{"compound": "gas-phase ion-pair formation e⁻ + V(SiMe3)Cl3 → V(SiMe3)Cl2⁺ (rearranged) + Cl⁻ + e⁻", "method": "r2SCAN-D4//ωB97X-D3(BJ)", "remark": "not checked against measurements", "0 K thermochemical threshold energy [eV]": 6.86}